Computed values

When Ag6ZnSn2 (Immm) is calculated with r2SCAN+rVV10, the mean density of states in a window of roughly ±0.4 eV centred on EF is 0.313 states/eV per atom.

We ran r2SCAN on an Al-on-Si substitution (site 4 of 5) in Ti3Si5C8 (Pm) (1 in every 10 substituted) and found that its cell length a is 5.553 Å, its b is 3.185 Å, its unit cell dimension c is 10.37 Å, its mean distance between the dopant and its 4 nearest neighbours is 2.021 Å and its volumetric strain based on volume per atom is 0.992 %.

We ran PBEsol on MnFe8Pt2Pd (Pm) (remark: not the ground state) and found that its cell length a is 5.125 Å, its b is 3.798 Å and its unit cell dimension c is 8.120 Å.

We ran PET-OMAD-S (machine-learned potential) on the (100) surface of Sc2HfGe2 (P4/mbm) (3.6 Å film) and found that its surface energy per unit area is 1.9 J/m^2.

We ran PBEsol on a Cd-on-In substitution in InSn3 (I4/mmm) (1 in every 9 substituted) and found that its substitution energy E_sub is 0.2 eV.

When a Sn-on-Bi substitution in BaBi2Al2O7 (R32) (1 in every 8 substituted) is calculated with PET-OMat-S (machine-learned potential), the substitution energy E_sub is 0.2 eV.

We ran r2SCAN+rVV10 on the (110) surface of HgPb2Br4 (C2/m) (12.7 Å film) and found that its surface energy per unit area is 0.3 J/m^2.

We ran TM on an In-on-Pd substitution in Ti6PdAu (Pm-3) (1 in every 4 substituted) and found that its mean density of states in a window of roughly ±0.4 eV centred on EF is 1.165 states/eV per atom.

We ran PBEsol on Sr2Sc2CuAgTe6 (Amm2) and found that its V/N is 27 Å^3/atom.

We ran vdW-DF-C09 on the V3PtN(100) surface (C2/m) (13.2 Å thick film) and found that its mean density of states in a window of roughly ±0.2 eV centred on EF is 0.890 states/eV per atom.

We ran r2SCAN+D3(BJ) on InSe (P-1) and found that its cell length a is 4.103 Å, its b is 4.757 Å, its unit cell dimension c is 6.212 Å, its density ρ is 5.995 g/cm3, its avg. NN distance rNN is 2.677 Å and its Se–neighbour distance averaged over the 3 closest atoms is 2.683 Å. Measurements on InSe (phase not stated) find a density of 5.55 g/cm³.

When the (10-10) surface of Ca2Cu3Zn (P63/mmc) (4.6 Å film) is calculated with r2SCAN+rVV10, the mean density of states in a window of roughly ±0.2 eV centred on EF is 0.582 states/eV per atom.

When the wolframite-type MgWO4(001) surface (9.9 Å thick film) is calculated with PBE0@PBE, the ionization energy is 8.8 eV.

When a 2D sheet of TeAsI (P2_1/m) (number of layers: 3) is calculated with MACE-MPA-0+D3(BJ) (machine-learned potential), the energy of cleavage is 0.4 J/m^2.

When Ti4SiC2 (Cmcm) is calculated with HSE06, the mean density of states in a window of roughly ±0.4 eV centred on EF is 0.333 states/eV per atom.

When Ni2InSnBi2 (P4_2/mcm) is calculated with r2SCAN, the mean density of states in a window of roughly ±0.4 eV centred on EF is 0.476 states/eV per atom and the ΔH_mix relative to Ni2InSn3 (P42/mcm) and Ni2InBi3 (P42/mcm) is 24.43 meV/atom.